compound & space group & case & method & remark & result \\
\hline
Mn$_3$Ta & P3m1 & neutral V$_{\mathrm{Mn}}$ center (site 2 of 5), 36-atom simulation cell, Ta-rich chemical potentials & PBEsol & not the ground state & ΔE$_f$ 2.55 eV \\
InMoNb$_{14}$ & P4/mmm & vanadium at the niobium position (site 2 of 5), 1 in every 28 substituted & LDA & - & N(E) within ~0.4 eV of E$_F$ 1.111 states/eV per atom \\
Ni$_3$Cu$_2$Ge$_2$ & R$\bar{3}$m & neutral H$_{\mathrm{i}}$ center, 28-atom simulation cell & r²SCAN+rVV10 & - & N(E) within ~0.4 eV of E$_F$ 0.388 states/eV per atom \\
ZnPt$_5$As & P4/mmm & P$_{\mathrm{As}}$ center, 1 in every 4 substituted & PBEsol & - & N(E) within ~0.4 eV of E$_F$ 0.463 states/eV per atom \\
M'-type TaGdO$_4$ & - & (010) surface, film thickness 16.4 Å & PBEsol & - & ionization potential 7.36 eV \\
Al$_3$Ag$_4$ & Immm & neutral N$_{\mathrm{i}}$ center, 35-atom simulation cell, Ag-rich chemical potentials & r2SCAN & - & ΔE$_f$ 0.14 eV \\
Ti2Co3Al & P4/mmm & neutral Co vacancy (next to 4 Al and 4 Ti), 24-atom cell, from the pure elements & r2SCAN & - & ΔE$_f$ 1.94 eV \\
Cu2Al3 & P-3m1 & Ta substituting for Cu, 1 in 18 & HISS & - & N(E) within ~0.4 eV of E$_F$ 0.212 states/eV per atom \\
Al$_3$V$_2$ & C2/m & neutral v$_{\mathrm{Al}}$ center (14-fold site), 30-atom simulation cell, V-rich chemical potentials & HSE06 & doubtful: it includes the strain energy of another functional's geometry & ΔE$_f$ 2.50 eV \\
Ag5SnP2Se8 & P1 & close pair & PBEsol & - & calculated width of the largest electronic gap close to E$_F$ 0.676 eV; calculated energy gap between occupied and unoccupied states 0.676 eV \\
Sc$_2$O$_2$ClBr & Pmm2 & 2D form, 2-layer & r²SCAN+D3(BJ) & - & electron band mass 1.17 mₑ \\
cabriite (SnCuPd$_2$) & - & Au$_{\mathrm{Pd}}$ center (site 3 of 5), dopant: Au, 12.5% & HSE06 & - & N(E) within ~0.4 eV of E$_F$ 0.335 states/eV per atom \\
BiYO$_2$I$_2$ & P4mm & 2D form, 3-layer & r²SCAN+D3(BJ) & - & energy of cleavage 0.29 J m⁻² \\
HfVGe & P4/nmm & - & PBEsol+DMFT & - & largest persistent d-electron local moment in the paramagnet 0.148 μ_B; largest instantaneous d-shell magnetic moment 1.851 μ_B; quasiparticle mass enhancement 1/Z 1.213 \\
Zr$_4$YN$_4$ & I4/m & (001) surface, film thickness 4.5 Å & HISS & doubtful: it includes the strain energy of another functional's geometry & γ$_{surf}$ 1.61 J m⁻² \\
Sn$_3$Nb$_6$Hf$_6$Si & R$\bar{3}$ & - & BEEF-vdW & - & N(E) within ~0.4 eV of E$_F$ 0.978 states/eV per atom \\
MgTe & F-43m & P substituting for Te, 1 in 16 & r²SCAN+D4 & - & energy of substitution 2.40 eV \\
trirutile-type Ta$_2$NiO$_6$ & - & vanadium at the nickel position, 1 in every 4 substituted & optPBE-vdW & doubtful & total magnetic moment per cell 3 μ_B; largest local spin magnetic moment μ$_{spin}$ 2.161 μ_B \\
V$_2$CGe & R3m & (11$\bar{2}$0) surface, film thickness 8.8 Å & PBEsol & - & work function Φ 4.03 eV \\
ZnHg$_2$MgTe$_4$ & R3m & Br$_{\mathrm{Te}}$ center (next to 3 Hg and 1 Zn), 1 in every 16 substituted & r2SCAN & - & lattice parameter a 4.555 angstrom; c 44.92 angstrom; ⟨d$_{NN}$⟩ (dopant site, 4-fold coordination) 2.938 angstrom; volume change per atom 0.949 % \\
Mg6CrMnO8 & P4/mmm & - & PBEsol+U & - & N(E) within ~0.4 eV of E$_F$ 0.051 states/eV per atom; spin polarization ratio near the Fermi energy 85.75 %; largest local spin magnetic moment μ$_{spin}$ 4.572 μ_B \\
Sc8Te3Se & Amm2 & - & HSE06 & - & N(E) within ~0.4 eV of E$_F$ 0.662 states/eV per atom; excess enthalpy over a mechanical mixture of I4/mmm Sc$_2$Te and I4/mmm Sc$_2$Se 13.70 meV atom⁻¹ \\
orthorhombic Zn3SSeTe & Imm2 & (100) surface plane, 10.1 Å film & HSE06 & - & average nearest-neighbor distance 2.410 angstrom; slab thickness between the outermost nuclei 8.844 angstrom; minimum distance between any two atoms 2.292 angstrom \\
Rb2Ga2As2O & C2/m & - & PBEsol & doubtful & static ε$_r$ 13.1 \\